{"formula": "gas-phase ligand exchange Zr(N(CH3)2)4 + Zn(C2H5)2 → Zr(N(CH3)2)3(C2H5) + Zn(N(CH3)2)(C2H5)", "xc": "PBE0-D3(BJ)//ωB97X-D3(BJ)", "remark": "not checked against measurements", "H(products) − H(reactants) at 298 K [kJ/mol]": 71.5}
{"formula": "antiferroelectric ZrPbO3", "case": "N substituting for O (NO), 4f site, 2 × Zr at mean 2.05 Å", "xc": "r2SCAN meta-GGA", "remark": "this charge state isn't settled", "local magnetic moment on the N atom in charge state +2, within its PAW sphere [μB]": 0.41}
{"formula": "amorphous multicomponent oxide with In, Ga and Zn cations in a mole ratio of 1:1:4", "case": "Zn atom (with a share of the trapped electrons; neighbours O at 2.02, 2.04 and 2.08 Å; nearest metal Ga at 2.56 Å; 1.73 Å from the defect) at an O vacancy (charge 0; the missing O was bonded to 1 Ga and 2 Zn; nearest metals Ga at 1.5 Å, Zn at 1.7 Å, Zn at 2.2 Å, Zn at 3.1 Å and Zn at 3.2 Å)", "xc": "r2SCAN ΔSCF", "remark": "not checked against measurements; a learned potential made the glass", "XPS chemical shift ΔE_b of the Zn 2p level relative to its mean in the defect-free film [eV]": 0.15}
{"formula": "2.7 nm⁻² HCl adsorbed on β-Si3N4(0001) with 6.0 nm⁻² OH and 6.0 nm⁻² NH", "case": "removal of one surface atom as SiCl4(g), in-plane supercell area: 1.50 nm2", "xc": "HSE06//r2SCAN+rVV10", "remark": "not checked against measurements; a rebuilt layer, which a real surface needn't reach; an upper bound; the starting surface has a lower form", "ΔE_rem (minimum over sites found, any ligands supplied by the surface) [eV]": 4.43}
{"formula": "TiZrPb2O6", "sg": "R3m", "case": "Pt substituting for Pb (PtPb), lattice site of multiplicity 3 and Wyckoff letter a, bonded to 9 O, bond lengths averaging 2.77 Å", "xc": "G₀W₀@r2SCAN + r2SCAN relaxation energies", "remark": "spin-orbit coupling matters here, and is left out; less sure for a partly filled d or f shell; a charge may not be stable; the host's gap is unsure; not converged with the cell's size; not checked against measurements", "triple donor level (2+/3+) above E_v [eV]": 0.36}
{"formula": "clean Re(0001)", "case": "etch step CHF3(g) → CHF2 (on 3 Re) + F (on 1 Re) (CHF3 breaking its C-F bond), in-plane supercell area: 1.05 nm2", "xc": "RPBE//r2SCAN+rVV10", "remark": "not checked against measurements; a lower path may exist", "activation energy from the adsorbed state [eV]": 1.43, "transition-state energy relative to the separated reactants [eV]": 1.63, "backward reaction barrier [eV]": 1.35, "overall activation energy, taken as the largest climb from any state to a later one [eV]": 1.63}
{"formula": "amorphous In-Ga oxide (In:Ga = 1:2)", "case": "O atom (bonded to 1 In and 2 Ga at 1.84 to 2.11 Å), defect-free, quenched sample 5", "xc": "LAK on r2SCAN geometries", "remark": "such values missed their lab check; a learned potential made the glass", "oxygen-17 quadrupolar coupling C_Q [MHz]": 4.06}
{"formula": "the reaction SiH4* → SiH3* + H* on Ir(111) precovered with 1.9 hfac per nm²", "case": "1.61 nm² cell, hfac: hexafluoroacetylacetonate", "xc": "r2SCAN+rVV10//rev-vdW-DF2", "remark": "not checked against measurements; it may split as it lands; a bond is so stretched that an adsorbate may be little more than its pieces; an adsorbed state may be short-lived", "ΔE_rxn (species adsorbed separately) [eV]": -2.23}
{"formula": "amorphous Zr2Al2O7 with one added Ni atom", "case": "net charge +2, Fermi energy at midgap, cell average over ground-state sites", "xc": "r2SCAN+rVV10 on r2SCAN geometries", "remark": "not checked against measurements; a learned potential made the glass", "formation energy in the Ni-rich limit (bulk Ni reference) [eV]": 0.67, "solution energy referenced to the isolated Ni atom [eV]": -4.18}
{"formula": "SiO2 on pseudomorphic Si0.5Ge0.5(001) with the in-plane lattice constant of Si", "case": "Si dangling bond (backed by two Si and one Ge, a model of the Pb1 centre) near the interface, 1.0 Å into the Si0.5Ge0.5 from interface 1, total charge 0, reaction: Si• + HCl → Si-Cl + H", "xc": "RPBE", "remark": "one path at one site in one model; a route with other bond changes is lower; not checked against measurements", "TS energy referenced to the separated reactants, neutral dangling bond and gas-phase HCl [eV]": 2.40}
{"formula": "bare (100)-oriented TiC surface", "case": "recoil ejection of Ti from the surface, Ti atom 0.10 Å below the topmost atom, with 5 Ti-C bonds to the surface, recoil along the outward surface normal, 0.75 nm² cell, 0 K", "xc": "r2SCAN+rVV10 on r2SCAN geometries", "remark": "not checked against measurements; the free atom's calculated spin isn't the real one's", "energy to remove a neutral Ti atom to infinity without relaxation [eV]": 13.73}
{"formula": "adsorbed AlH(CH3)2 on Al-terminated RuAl(100) carrying 13.0 pre-adsorbed F per nm²", "case": "periodic surface cell of 1.07 square nanometres", "xc": "optB88-vdW//rev-vdW-DF2", "remark": "the same calculation in rev-vdW-DF2 missed its lab check on clean surfaces; the surface itself rearranges", "energy of adsorption (negative = exothermic) [eV]": -1.81}
{"formula": "Ru", "sg": "Fm-3m", "case": "compression ∥ [100], all other σ_ij = 0", "xc": "RPBE", "remark": "not checked against measurements; in r2SCAN an instability sets in before the peak", "first-peak true compressive stress of the perfect crystal [GPa]": 44.4, "compressive ε_eng at σ_peak [%]": 14.5}
{"formula": "tetragonal germanium dioxide", "case": "substitutional Er on the Ge site, in the growth that favours it most, with chemical potentials relative to the elements of -8.49 eV for Er and -3.25 eV for Ge", "xc": "r2SCAN with HSE06 band edges", "remark": "the guest's 4f shell is frozen; not checked against measurements", "defect formation energy of the -1 charge state for E_F at the valence band edge [eV]": 5.26, "defect formation enthalpy with the Fermi energy at midgap [eV]": 3.38}
{"formula": "heavily doped SiGe (F-43m) with 1.56% substitution of Ge by Zn ([Zn] = 3.7×10²⁰ cm⁻³)", "case": "ordered alloy, neutral dopants in a periodic supercell, undoped r2SCAN lattice parameters, without SOC", "xc": "TASK on r2SCAN geometries", "remark": "the same calculation in HSE06 missed its lab check", "theoretical E_g(charged) − E_g(neutral) for the undoped host with as many holes in jellium [eV]": 0.018, "hole optical effective mass (undoped host, same hole concentration, jellium background) [m_0]": 0.294, "unscreened intraband plasma energy ħω_p of the undoped host cell charged with an equal number of holes in jellium [eV]": 1.85}
{"formula": "reaction of adsorbed AlF with adsorbed H to form adsorbed Al and adsorbed HF on Al-terminated Ni2Al3(10-11)", "xc": "harmonic transition-state theory on rev-vdW-DF2", "remark": "this method missed its lab check on barriers; a lower path, on which other bonds change too, may exist", "200 °C forward rate constant per site at unit coverages, log10(k/s⁻¹)": -14.3, "300 °C forward rate constant per site at unit coverages, log10(k/s⁻¹)": -9.6, "400 °C forward rate constant per site at unit coverages, log10(k/s⁻¹)": -6.2, "lg(k_rev/s⁻¹) at 300 °C, site-normalised, unit coverages": 7.6}